- In-Ga-Zn oxide (amorphous, 3:1:1 metal atomic ratio), O atom (bonded to 3 In and 1 Ga; 3.32 Å from the defect) at an O vacancy (charge +2; the missing O was bonded to 1 In and 2 Ga; nearest metals Ga at 2.0 Å, In at 2.1 Å, Ga at 2.3 Å, Zn at 2.7 Å and In at 3.4 Å): LAK on r²SCAN geometries (remark: such values missed their lab check; a learned potential made the glass) oxygen-17 quadrupolar coupling C_Q 3.83 MHz
- In-Ga-Zn oxide (amorphous, 1:1:4 metal atomic ratio), O atom (bonded to 4 Zn at 1.95 to 2.05 Å), defect-free, quenched sample 3: r²SCAN with semicore states (remark: such values missed their lab check; a learned potential made the glass) oxygen-17 quadrupolar coupling C_Q -1.97 MHz
- amorphous form of InGaZnO4, O atom (of a hydroxyl; neighbours Ga at 1.87 Å (which has 4 O), In at 2.21 Å (6 O); H at 0.991 Å; 0.99 Å from the defect) at interstitial H (charge +1; as a hydroxyl; nearest metals Ga at 2.4 Å, Ga at 2.5 Å, In at 2.5 Å, In at 2.6 Å and Zn at 3.3 Å): LAK on r²SCAN geometries (remark: such values missed their lab check; a learned potential made the glass) oxygen-17 quadrupolar coupling C_Q 6.54 MHz, quadrupolar asymmetry parameter ηQ 0.75
- In-Ga-Zn oxide (amorphous, 5:1:6 metal atomic ratio), O atom (bonded to 2 In and 1 Zn; 2.49 Å from the defect) at an O vacancy holding one H (charge +1; as H on metal; the missing O was bonded to 2 In and 2 Zn; nearest metals Zn at 2.0 Å, In at 2.3 Å, Zn at 2.4 Å, In at 2.5 Å and Zn at 2.9 Å): r²SCAN (remark: such values missed their lab check; a learned potential made the glass) oxygen-17 quadrupolar coupling C_Q 4.41 MHz, quadrupolar asymmetry parameter ηQ 0.42
- amorphous In-Ga oxide (In:Ga = 1:1), O atom (bonded to 2 In and 2 Ga; 3.09 Å from the defect) at interstitial H (charge -1; as H on metal; nearest metals In at 1.8 Å, Ga at 2.1 Å, In at 2.3 Å, Ga at 3.3 Å and In at 3.4 Å): r²SCAN (remark: such values missed their lab check; a learned potential made the glass; usually not the lowest form at this charge) oxygen-17 quadrupolar coupling C_Q -1.56 MHz, quadrupolar asymmetry parameter ηQ 0.52
- In-Ga-Zn oxide (amorphous, 4:2:3 metal atomic ratio), O atom (bonded to 1 In, 1 Ga and 1 Zn at 1.80 to 2.08 Å), defect-free, quenched sample 2: LAK on r²SCAN geometries (remark: such values missed their lab check; a learned potential made the glass) oxygen-17 quadrupolar coupling C_Q 3.90 MHz
- amorphous In-Ga-Zn oxide (In:Ga:Zn = 10:1:1), O atom (bonded to 3 In and 1 Ga at 1.89 to 2.23 Å), defect-free, quenched sample 2: r²SCAN (remark: such values missed their lab check; a learned potential made the glass; the sign means little, as η is near 1) oxygen-17 quadrupolar coupling C_Q -1.67 MHz, quadrupolar asymmetry parameter ηQ 0.92
- amorphous In2O3, O atom (bonded to 4 In; 2.91 Å from the defect) at interstitial H (charge +1; as a hydroxyl; nearest metals In at 2.5 Å, In at 2.6 Å, In at 2.7 Å, In at 2.8 Å and In at 3.0 Å): HSE06 on r²SCAN geometries (remark: such values missed their lab check; a learned potential made the glass) oxygen-17 quadrupolar coupling C_Q -2.20 MHz
- amorphous In-Ga-Zn oxide (In:Ga:Zn = 2:1:2), O atom (bonded to 1 In and 2 Zn at 1.90 to 2.10 Å), defect-free, quenched sample 4: r²SCAN (remark: such values missed their lab check; a learned potential made the glass) oxygen-17 quadrupolar coupling C_Q 4.16 MHz, quadrupolar asymmetry parameter ηQ 0.88
- In-Ga-Zn oxide (amorphous, 1:2:1 metal atomic ratio), O atom (of a hydroxyl; neighbours Ga at 1.92 Å (which has 4 O), Ga at 1.99 Å (5 O); H at 0.981 Å; 0.98 Å from the defect) at interstitial H (charge +1; as a hydroxyl; nearest metals Ga at 2.4 Å, Ga at 2.4 Å, Ga at 2.7 Å, Ga at 2.8 Å and Ga at 3.2 Å): r²SCAN (remark: such values missed their lab check; a learned potential made the glass; includes a lasting rearrangement of the glass; the sign means little, as η is near 1) oxygen-17 quadrupolar coupling C_Q 6.10 MHz, quadrupolar asymmetry parameter ηQ 0.90
- In-Ga-Zn oxide (amorphous, 5:1:3 metal atomic ratio), O atom (bonded to 3 In and 1 Zn; 3.03 Å from the defect) at an O vacancy holding one H (charge +1; as H on metal; the missing O was bonded to 2 In and 1 Zn; nearest metals In at 2.1 Å, In at 2.1 Å, Zn at 2.2 Å, In at 3.2 Å and Zn at 3.2 Å): HSE06 on r²SCAN geometries (remark: such values missed their lab check; a learned potential made the glass) oxygen-17 quadrupolar coupling C_Q -1.76 MHz
- amorphous In-Zn oxide (In:Zn = 5:1), O atom (neighbours In at 2.12 Å (which has 5 O), In at 2.23 Å (6 O), In at 2.40 Å (6 O), In at 2.43 Å (6 O); 1.73 Å from the defect) at an O vacancy holding one H (charge +1; as H on metal; the missing O was bonded to 4 In; nearest metals In at 2.2 Å, In at 2.3 Å, In at 2.5 Å, In at 2.7 Å and Zn at 2.9 Å): HSE06 on r²SCAN geometries (remark: such values missed their lab check; a learned potential made the glass; the sign means little, as η is near 1) oxygen-17 quadrupolar coupling C_Q 1.48 MHz, quadrupolar asymmetry parameter ηQ 0.96
- non-crystalline In-Zn oxide of metal composition In:Zn = 1:2, O atom (bonded to 3 Zn; 3.64 Å from the defect) at an O vacancy (charge 0; the missing O was bonded to 2 In and 2 Zn; nearest metals In at 1.5 Å, Zn at 1.9 Å, In at 2.6 Å, Zn at 3.0 Å and Zn at 3.0 Å): r²SCAN (remark: such values missed their lab check; a learned potential made the glass) oxygen-17 quadrupolar coupling C_Q 4.62 MHz, quadrupolar asymmetry parameter ηQ 0.35
- non-crystalline In-Ga oxide of metal composition In:Ga = 3:1, O atom (bonded to 4 In; 2.38 Å from the defect) at an O vacancy (charge +2; the missing O was bonded to 4 In; nearest metals In at 2.3 Å, In at 2.3 Å, In at 2.5 Å, In at 3.0 Å and In at 3.2 Å): HSE06 on r²SCAN geometries (remark: such values missed their lab check; a learned potential made the glass; includes a lasting rearrangement of the glass) oxygen-17 quadrupolar coupling C_Q 3.01 MHz
- In-Ga-Zn oxide (amorphous, 4:1:1 metal atomic ratio), O atom (bonded to 4 In; 3.02 Å from the defect) at an O vacancy holding two H (charge +2; as one H on metal and a hydroxyl; the missing O was bonded to 4 In; nearest metals In at 2.1 Å, In at 2.2 Å, In at 2.3 Å, In at 2.7 Å and In at 3.6 Å): r²SCAN (remark: such values missed their lab check; a learned potential made the glass; includes a lasting rearrangement of the glass) oxygen-17 quadrupolar coupling C_Q 1.06 MHz, quadrupolar asymmetry parameter ηQ 0.80
- amorphous In-Ga-Zn oxide (In:Ga:Zn = 1:3:2), O atom (neighbours Ga at 1.85 Å (which has 4 O), Ga at 1.88 Å (4 O), In at 2.12 Å (5 O); 2.57 Å from the defect) at an O vacancy (charge 0; the missing O was bonded to 1 In, 1 Ga and 1 Zn; nearest metals Zn at 1.5 Å, Ga at 1.6 Å, In at 2.5 Å, Ga at 3.1 Å and Ga at 3.1 Å): r²SCAN (remark: such values missed their lab check; a learned potential made the glass) oxygen-17 quadrupolar coupling C_Q 5.67 MHz, quadrupolar asymmetry parameter ηQ 0.57
- In-Ga-Zn oxide (amorphous, 2:1:1 metal atomic ratio), O atom (bonded to 1 In, 1 Ga and 1 Zn; 3.16 Å from the defect) at interstitial H (charge -1; as H on metal; nearest metals In at 1.9 Å, In at 1.9 Å, In at 2.9 Å, Zn at 3.3 Å and Ga at 3.4 Å): LAK on r²SCAN geometries (remark: such values missed their lab check; a learned potential made the glass; usually not the lowest form at this charge) oxygen-17 quadrupolar coupling C_Q 4.32 MHz
- In-Ga-Zn oxide (amorphous, 1:1:2 metal atomic ratio), O atom (bonded to 1 In, 1 Ga and 1 Zn; 2.75 Å from the defect) at an O vacancy holding two H (charge +2; as one H on metal and a hydroxyl; the missing O was bonded to 1 In, 1 Ga and 2 Zn; nearest metals In at 2.0 Å, Zn at 2.2 Å, Zn at 2.4 Å, Ga at 2.6 Å and Zn at 3.5 Å): LAK on r²SCAN geometries (remark: such values missed their lab check; a learned potential made the glass; includes a lasting rearrangement of the glass; the sign means little, as η is near 1) oxygen-17 quadrupolar coupling C_Q -3.10 MHz
- In-Ga-Zn oxide (amorphous, 3:2:1 metal atomic ratio), O atom (bonded to 3 In and 1 Zn; 3.55 Å from the defect) at interstitial H (charge -1; as a hydroxyl; nearest metals Ga at 2.4 Å, Zn at 2.6 Å, In at 2.7 Å, Ga at 2.8 Å and In at 2.9 Å): r²SCAN (remark: such values missed their lab check; a learned potential made the glass; it may ionize in a larger cell; metals trap two of the electrons, and in HSE06 such forms are almost never as stable as charge +1) oxygen-17 quadrupolar coupling C_Q 3.06 MHz, quadrupolar asymmetry parameter ηQ 0.40
- In-Ga-Zn oxide (amorphous, 1:3:6 metal atomic ratio), O atom (bonded to 1 In, 1 Ga and 1 Zn; 3.34 Å from the defect) at an O vacancy (charge +2; the missing O was bonded to 1 Ga and 3 Zn; nearest metals Zn at 1.9 Å, Zn at 2.4 Å, Ga at 2.8 Å, Zn at 3.0 Å and Zn at 3.1 Å): r²SCAN (remark: such values missed their lab check; a learned potential made the glass) oxygen-17 quadrupolar coupling C_Q 5.10 MHz, quadrupolar asymmetry parameter ηQ 0.46